Calculated properties

Q: What does PET-OMAD-S (machine-learned potential) give for a (10-10)-oriented surface of Na<sub>2</sub>AgSn (P6<sub>3</sub>/mmc, hexagonal) (12.6 Å thick layer)?
A: The specific surface energy is 0.62 J m-2.

Task: estimate the WC result for a (11-20)-oriented surface of Ca<sub>2</sub>N (R-3m, rhombohedral) (5.3 Å thick layer) (remark: doubtful: it includes the strain energy of another functional's geometry).
Answer: specific surface energy 0.94 J m-2

Q: What does DFT (PBE) give for the (11-20) face of Bi<sub>2</sub>SnMg (R3m) (4.8 Å film)?
A: The specific surface energy is 0.27 J m-2.

Q: What does DFT-LDA give for a (100)-oriented surface of ordered Ga<sub>0.8</sub>Al<sub>0.2</sub>P (Imm2, orthorhombic) (7.8 Å thick layer) (remark: doubtful: it includes the strain energy of another functional's geometry)?
A: The specific surface energy is 1.04 J m-2.

Task: estimate the DFT (PBEsol) result for a (11-20)-oriented surface of ordered InP<sub>0.2</sub>As<sub>0.8</sub> (R3m, rhombohedral) (8.6 Å thick layer).
Answer: specific surface energy 0.55 J m-2

Task: estimate the DFT (PBE) result for a (100)-oriented surface of ordered Zr<sub>0.5</sub>Ti<sub>0.5</sub>O<sub>2</sub> (I-4m2, tetragonal) (5.9 Å thick layer).
Answer: specific surface energy 0.67 J m-2

Q: What does r2SCAN meta-GGA give for a (100)-oriented surface of ordered CdS<sub>0.8</sub>Se<sub>0.2</sub> (Imm2, orthorhombic) (8.3 Å thick layer)?
A: The specific surface energy is 0.43 J m-2.

Q: What does DFT (PBE) give for the (100) surface of Ca2Pd2Ge (Fdd2) (9.9 Å film) (remark: doubtful: it includes the strain energy of another functional's geometry)?
A: The specific surface energy is 1.09 J m-2.

Task: estimate the LDA (VWN) result for a (001)-oriented surface of osbornite (TiN) (10.6 Å thick layer) (remark: doubtful: it includes the strain energy of another functional's geometry).
Answer: specific surface energy 1.77 J m-2

Q: What does DFT (PBE) give for the (0001) surface of La3Y (P63/mmc) (9.0 Å film)?
A: The specific surface energy is 0.81 J m-2.

Task: estimate the PET-OMAD-S (machine-learned potential) result for a (100)-oriented surface of Pb<sub>4</sub>SnS<sub>5</sub> (I4/mmm, tetragonal) (6.3 Å thick layer).
Answer: specific surface energy 0.62 J m-2

Q: What does DFT (PBEsol) give for a (10-10)-oriented surface of NiAs-type MgTe (14.5 Å thick layer)?
A: The specific surface energy is 0.51 J m-2.

Task: estimate the MACE-MPA-0 (machine-learned potential) result for the (111) surface of L12 FeNi3 (Pm-3m) (8.1 Å film).
Answer: specific surface energy 2.30 J m-2

Q: What does MACE-MPA-0 (machine-learned potential) give for a (11-20)-oriented surface of O3-KCrS<sub>2</sub> (5.4 Å thick layer)?
A: The specific surface energy is 0.48 J m-2.

Task: estimate the SevenNet-0 (machine-learned potential) result for a (010)-oriented surface of TiRuO<sub>4</sub> (Cmmm, orthorhombic) (13.3 Å thick layer).
Answer: specific surface energy 0.58 J m-2

Task: estimate the PW91 result for a (001)-oriented surface of MnP-type MoAs (6.4 Å thick layer) (remark: doubtful: it includes the strain energy of another functional's geometry).
Answer: specific surface energy 1.67 J m-2

Q: What does PET-MAD-S 1.6 (machine-learned potential) give for a (100)-oriented surface of WOS (Cmmm, orthorhombic) (13.8 Å thick layer)?
A: The specific surface energy is 0.58 J m-2.

Task: estimate the DFT (PBE) result for a (11-20)-oriented surface of HfZrCN (R3m, rhombohedral) (8.2 Å thick layer).
Answer: specific surface energy 3.01 J m-2

Q: What does DFT (PBEsol) give for the (001) surface of TiO2(B) (C2/m) (12.5 Å film)?
A: The specific surface energy is 0.55 J m-2.
Experiment gives TiO2 (rutile, P42/mnm) a mean surface energy of 2.2 J/m² (surface enthalpy).

Q: What does DFT (PBEsol) give for a (11-20)-oriented surface of ordered GaP<sub>0.2</sub>As<sub>0.8</sub> (R3m, rhombohedral) (6.0 Å thick layer)?
A: The specific surface energy is 0.76 J m-2.

Task: estimate the r2SCAN meta-GGA result for a (100)-oriented surface of ordered InP<sub>0.6</sub>Sb<sub>0.4</sub> (I-4m2, tetragonal) (6.5 Å thick layer) (remark: doubtful: it includes the strain energy of another functional's geometry).
Answer: specific surface energy 0.59 J m-2

Q: What does MACE-MPA-0+D3(BJ) (machine-learned potential) give for a (100)-oriented surface of Cu<sub>3</sub>In<sub>2</sub>AlO<sub>6</sub> (C2/m, monoclinic) (15.2 Å thick layer)?
A: The specific surface energy is 1.50 J m-2.

Task: estimate the DFT (PBE) result for a (0001)-oriented surface of Mn<sub>3</sub>Sn (P6<sub>3</sub>/mmc, hexagonal) (4.3 Å thick layer).
Answer: specific surface energy 1.39 J m-2

Q: What does PET-OMat-S (machine-learned potential) give for the (001) surface of PtNi2 (P2/m) (18.8 Å film)?
A: The specific surface energy is 1.53 J m-2.